## PbZrSe3 (P63/mmc)
DFT-PBE results
remark: doubtful: it includes the strain energy of another functional's geometry
formation enthalpy: -0.76 eV per atom

## tetragonal ZrHfPb₂O₆ (I4/m)
DFT-PBE results
m_h* (harmonic average over directions): 0.807 m_e

## tetragonal lithium niobate (LiNbO₃) (P4mm)
GW (G0W0 from LDA) results
computed smallest valence-to-conduction band gap at the same k-point: 4.449 eV
measured: LiNbO3 (R3c): smallest direct gap = 4.0 eV (single crystal, 298 K, direct transition)

## WMoS4 (P-6m2)
PBE+D3(BJ) results
a-axis length: 3.152 Å
lattice constant c: 12.12 Å
volumetric mass density: 6.500 g/cm³
average nearest-neighbor distance: 2.404 Å
shortest center-to-vertex distance in the S coordination polyhedron: 2.400 Å
maximum first-shell bond length around sulfur: 2.407 Å

## rhombohedral BiSr₃NaO₆ (R3̄c)
MACE-MPA-0 (machine-learned potential) results
volume per atom: 15.9 Å3/atom

## hexagonal Sn₃NiHf₅ (P6₃/mcm)
DFT-PBE results
formation enthalpy: -0.42 eV per atom

## D03 GaFe₃
r2SCAN+rVV10 results
electronic density of states near the Fermi level (within about 0.2 eV): 0.920 states/eV per atom
mean magnitude of the group velocity on the Fermi surface: 2.980 10⁵ m/s
DOS spin polarization near E_F: -62.44 %
max. atomic spin moment m_s: 2.510 μB
measured: ordered moment = 2.18 μB (for Fe, 298 K, site D)

## monoclinic Na₂Cs₂Sb₂O₅ (Cm), -1% biaxial strain parallel to (010)
PBE+D4 results
computed smallest valence-to-conduction band gap at the same k-point: 2.851 eV

## cadmium iodide (CdI₂), two-dimensional crystal
HSE06@PBE results
computed smallest valence-to-conduction band gap at the same k-point: 3.570 eV

## hexagonal LiNa₅Se₆ (P6̄2m), -0.8% [001] uniaxial strain
DFT (LDA) results
electronic density of states near the Fermi level (within about 0.4 eV): 0.315 states/eV per atom

## orthorhombic Zn₂SSe (Pmn2₁), +1.6% biaxial strain parallel to (010)
DFT-PBEsol results
remark: without LO-TO splitting
highest Γ-point phonon frequency: 309 cm⁻¹

## tetragonal VBi₂AsO₈ (I4̄)
DFT-PBE results
a-axis length: 5.167 Å
lattice constant c: 11.82 Å
volumetric mass density: 7.070 g/cm³
average nearest-neighbor distance: 1.858 Å

## spinel copper cobalt sulfide
DFT-PBE results
formation enthalpy: -0.42 eV per atom

## monoclinic InGa₂BAs₄ (Pm), +1.2% biaxial strain parallel to (001)
DFT-r2SCAN results
maximum first-shell bond length around boron: 2.312 Å
perpendicular strain ε_⊥ along the (001) normal: -0.657 %

## rhombohedral MnBi₂ScO₆ (R3)
SevenNet-l3i5 (machine-learned potential) results
lowest zone-center optical phonon frequency (negative if imaginary): -245.5 cm⁻¹

## hexagonal In₂SbF (P6̄m2), at 4 GPa
r2SCAN+rVV10 results
remark: doubtful
electronic density of states near the Fermi level (within about 0.2 eV): 0.457 states/eV per atom